## GaF₃(011̄2) at its fivefold site, ligand transfer F* + SiHCl(CH3)2 → Cl* + SiHF(CH3)2, which hands Cl to a top Ga atom (originally bonded to 5 F), lateral cell area of 2.01 nm²
r2SCAN+rVV10 results
remark: the ligand ends on another atom
zero-point correction to ΔE_r, non-interacting reactants to non-interacting products: 0.00 eV

## α-phase Al₂O₃(0001) surface after hydroxylation, with an areal density of bridging OH of 15.3 nm⁻², reaction O-H* + Si2Cl6 → O-Si(SiCl3)Cl2* + HCl (first ligand exchange; SiCl3 = trichlorosilyl), 1.37 nm² slab cell
r2SCAN+rVV10 results
remark: other bonds change too
change in the reaction energy on including ZPE, for separated reactants going to separated products: -0.13 eV